We ran vdW-DF3-opt2 on Hf₃Te₂ [I4/mmm] and found that its E_f is -0.60 eV/atom. We ran r2SCANh on Ag₄CrIr₃O₃₂S₈ [P1̄] and found that its E_f is -1.23 eV/atom. When Co4RuGa [C2/m] is calculated with DFT (r2SCAN), the E_f is 0.01 eV/atom. When AsBe₃₆C₃₆N₇₁ [Fmm2] is calculated with DFT (r2SCAN), the E_f is -0.51 eV/atom. When Hf2Zr8NiSb5 [I422] is calculated with DFT (r2SCAN), the E_f is -0.71 eV/atom. When Hf₄In₅Mn₂ [Pbam] is calculated with DFT (r2SCAN), the E_f is -0.20 eV/atom. When Bi₂S₄Sn [R3̄m] is calculated with HSE06+D3, the E_f is -0.40 eV/atom. When B₂FeRhRu₄Ti₂ [P4/mbm] is calculated with DFT (r2SCAN), the E_f is -0.56 eV/atom. When Cu₂GaSr [R3̄m] is calculated with DFT (PBEsol), the E_f is -0.25 eV/atom. As measured, CuBr (F-43m) has a formation enthalpy of -104.6 kJ/mol (sphalerite). We ran HSE06+D3 on γ-CuBr [F-43m] and found that its E_f is -0.39 eV/atom. When Sn3Te4 [R-3m] is calculated with r2SCANh, the E_f is -0.22 eV/atom. We ran DFT (r2SCAN) on Gd₃NbO₇ [Cmcm] and found that its E_f is -3.57 eV/atom. We ran DFT (r2SCAN) on LaN₂₄V₄₇ [Cm] and found that its E_f is -1.02 eV/atom. We ran hybrid DFT (HSE06) on ordered Mg₀.₁₂₅Cd₀.₈₇₅O [Cm] and found that its E_f is -1.22 eV/atom. When Bi₂PbS₄ [R3̄m] is calculated with HSE06+D3, the E_f is -0.45 eV/atom. We ran r2SCAN+rVV10 on CuNd₂Te₄ [P2₁] and found that its E_f is -1.25 eV/atom.